formula, space group, expt., method, result
LiNiAl2, Fm-3m, -, PBEsol, volumetric mass density 4.006 g/cm3; average nearest-neighbor distance ⟨dNN⟩ 2.525 Å; cell parameter a 5.831 Å; mean bond length between the Ni site and its 8 nearest neighbours 2.525 Å
monoclinic GeSSe, "Pc, #7", GeSSe (β): density 3.6 g/cm³ (after shock compression), PBEsol, volumetric mass density 4.050 g/cm3; average nearest-neighbor distance ⟨dNN⟩ 2.285 Å; cell parameter a 6.160 Å; b lattice parameter 8.045 Å; length of lattice vector c 6.143 Å; angle between the a and c axes of the conventional cell 98.30 degrees
NbCo2Ni, Pmm2, -, PBE, volumetric mass density 8.924 g/cm3; average nearest-neighbor distance ⟨dNN⟩ 2.464 Å; cell parameter a 2.676 Å; b lattice parameter 3.571 Å; length of lattice vector c 5.247 Å; mean bond length between the Nb site and its 12 nearest neighbours 2.649 Å
Zr2Rh4AlBi, R-3m, -, r2SCAN, volumetric mass density 10.08 g/cm3; average nearest-neighbor distance ⟨dNN⟩ 2.643 Å; cell parameter a 4.484 Å; length of lattice vector c 23.55 Å; mean bond length between the Bi site and its 14 nearest neighbours 3.128 Å
cubic Ni6MnSe8, "Fm-3m, #225", -, PBE, volumetric mass density 6.904 g/cm3; average nearest-neighbor distance ⟨dNN⟩ 2.479 Å; cell parameter a 9.998 Å; d_avg (Se site to first-shell neighbours) 2.493 Å
orthorhombic Hf2ZrSiO8, "Pmm2, #25", -, PBEsol, volumetric mass density 7.947 g/cm3; average nearest-neighbor distance ⟨dNN⟩ 1.978 Å; cell parameter a 3.454 Å; b lattice parameter 3.474 Å; length of lattice vector c 10.52 Å; mean bond length between the Si site and its 4 nearest neighbours 1.904 Å
orthorhombic HgIn2Te4, "Aem2, #39", "HgIn2Te4 (defect chalcopyrite, I-4): density 6.3 g/cm³ (structure assignment marked uncertain)", r2SCAN, volumetric mass density 6.143 g/cm3; average nearest-neighbor distance ⟨dNN⟩ 2.805 Å; cell parameter a 8.989 Å; b lattice parameter 8.995 Å; length of lattice vector c 12.58 Å
tetragonal AgInSe2, "I4/mcm, #140", "AgInSe2 (chalcopyrite, I-42d): density 5.81 g/cm³ (X-ray)", LDA, volumetric mass density 7.352 g/cm3; average nearest-neighbor distance ⟨dNN⟩ 2.713 Å; cell parameter a 7.257 Å; length of lattice vector c 6.531 Å; mean bond length between the Ag site and its 14 nearest neighbours 3.270 Å